* r-BN, uniaxial ε_[11-20] = +2%, ε$_{⊥}$ = 0: r2SCAN+rVV10 E$_{strain}$ 9.657 meV per atom, uniaxial stress (tension positive) 17.76 GPa
* tetragonal Rb$_{2}$TeF$_{4}$Br$_{2}$ (#139): HSE06 hybrid DFT volume 29 Å³/atom
* rhombohedral NbRu$_{3}$ (#166): HSE06 hybrid DFT DOS within ~0.4 eV of E$_{F}$ 0.874 states/eV per atom
* tetragonal ZrIr$_{2}$Zn (#123): MACE-MPA-0 (machine-learned potential) formation energy -0.7 eV atom⁻¹
* IrRh2 (Immm): DFT (PBEsol) DOS within ~0.2 eV of E$_{F}$ 1.094 states/eV per atom, average v$_{F}$ 5.030 10⁵ m/s, orientationally averaged unscreened plasma frequency 8.463 eV, directionally averaged resistivity–mean free path product 4.337 10⁻¹⁶ Ω m²
* trigonal AgAlSe$_{2}$ (#156), uniaxially strained by +1.5% along [1-100]: r2SCAN meta-GGA E$_{strain}$ 1.113 meV per atom, uniaxial stress (tension positive) 1.137 GPa
* orthorhombic CrPd$_{2}$Zn (#69): MACE-MPA-0 (machine-learned potential) G$_{Hill}$ 64.18 GPa, Young's modulus (Voigt–Reuss–Hill average) 167.9 GPa, maximum phonon frequency at Γ (simulation cell) 217.8 1/cm, VRH Poisson's ratio 0.308, speed of sound (longitudinal, polycrystalline) 5.012 km/s, aggregate shear-wave velocity V$_{S}$ 2.640 km/s
* Bi3GaO (Pm-3m): vdW-DF3-opt1 (remark: without LO-TO splitting) maximum zone-center phonon frequency (no LO-TO splitting) 144 1/cm
* trigonal ordered Mg$_{0.125}$Cd$_{0.875}$Te (#156): PET-OMat-S (machine-learned potential) mean κ$_{lat}$ (T = 300 K) 3.449 W m⁻¹ K⁻¹, κ$_{L}$ (⊥ c, 300 K) 3.233 W m⁻¹ K⁻¹, c-axis lattice thermal conductivity at 300 K 3.881 W m⁻¹ K⁻¹, isotropic average of the lattice thermal conductivity tensor at 300 K in the absence of isotopic disorder 3.497 W m⁻¹ K⁻¹
* rhombohedral VMo$_{4}$ (#166): DFT (PBEsol) volume 15 Å³/atom
* tetragonal MnZn$_{2}$CoSe$_{4}$ (#111): DFT (PBEsol) (remark: doubtful) formation energy -0.4 eV atom⁻¹
* tetragonal MgBeGe$_{2}$P$_{4}$ (#82), +2% (110) biaxial strain: HSE06 hybrid DFT min. optical phonon freq. at Γ (imag. as negative) 128.5 1/cm
* rhombohedral BaAgCl$_{6}$ (#166): DFT (PBEsol) calculated band gap 0.0 eV
* tetragonal Hf$_{2}$Nb$_{2}$CN$_{3}$ (#99): PET-OMAD-S (machine-learned potential) volume 11 Å³/atom
* ZrPt2O6 (P-31m): r2SCAN meta-GGA (remark: without LO-TO splitting) maximum zone-center phonon frequency (no LO-TO splitting) 744 1/cm
* hexagonal Ta$_{4}$Mo$_{3}$ (#191): r2SCAN meta-GGA (remark: without LO-TO splitting) maximum zone-center phonon frequency (no LO-TO splitting) 318 1/cm